Computed values

1. KAg2 in Imma: HSE06 lowest ω_opt(Γ) (< 0 if imaginary) 43.09 1/cm